Crystal; Space group; System; Functional; Remark; Result; experimental value
monoclinic H₂CoO₂; No. 12; -; rVV10; -; largest spin moment on one atom 2.491 μB; -
orthorhombic Hf₃C₂N(001); No. 71; 19.4 Å film; DFT (PBE); -; density of states within about 0.2 eV of the Fermi level 0.252 states/eV per atom; -
Ge3Si3N8; P-6; neutral Si vacancy, 28-atom cell, from the pure elements; WC; doubtful: it includes the strain energy of another functional's geometry; defect formation energy 11.54 eV; -
1T-Nb₂CS₂; No. 164; ultrathin sheet, 1 layer; DFT (LDA); doubtful: it includes the strain energy of another functional's geometry; energy of formation -1.07 eV/atom; -
La3BiAl4O12; Im-3m; -; DFT (r2SCAN); doubtful: the cell and its end members may not have kept one structure; energy of mixing from LaAlO3 and BiAlO3 in the Pm-3m structure -2.031 meV/atom; -
ZrTiTe2Se2; -; sheet; r2SCAN+SOC; doubtful: it includes the strain energy of another functional's geometry; energy of formation -1.13 eV/atom; -
rhombohedral LiMg₂Pt; No. 166; Pd at the Pt position, under +2% of biaxial strain in the (111) plane, 12.5% Pd; DFT (PBEsol); -; density of states within about 0.4 eV of the Fermi level 0.360 states/eV per atom; -
HfWO5; Pm; -; DFT (PBE); -; volume 14.0 Å³/atom; -
B27 titanium monosilicide(001); -; 5.0 Å film; PET-OMat-S (machine-learned potential); -; surface energy 2.27 J/m2; -
monoclinic zirconium(IV) silicate; No. 5; Ga at the Si position, 25% Ga; DFT (PBE); -; "theoretical widest gap near the Fermi level 3.255 eV; theoretical gap between filled and empty levels 0.768 eV"; undoped ZrSiO4 (phase not stated): band gap 6.5 eV (approximate)
CsRbRe2N4F4; C2; -; revTPSS; doubtful; mean electron mass 0.47 m_e; -
Hf3N4; Fd-3m; -; DFT (PBE); -; energy of formation -1.57 eV/atom; -